Simulation summary

Within transition-state theory on r2SCAN+rVV10 (no better than guessing on published processes), the initial uptake of HfCl4 after the inhibitor (dimethylamino)trimethylsilane (100 Pa; a full layer wherever it stays) on uncovered TiC(100) compared with amorphous SiO$_2$ having an OH density of 4.1 nm⁻² (partial pressure of the precursor: 10 Pa) (remark: this method missed its lab check on sticking probabilities; first steps on ideal surfaces, not a film's selectivity; one patch of a glass that a learned potential made; the slab has a lower form; this approach missed its lab check on selectivity; uptake on SiO2 may be too high; uptake on TiC(100) may be too high) is found to have a lg of the uptake rate on TiC(100) relative to that on SiO$_2$, at 150 °C of 13.7 and a lg of the uptake rate on TiC(100) relative to that on SiO$_2$, at 250 °C of 12.0.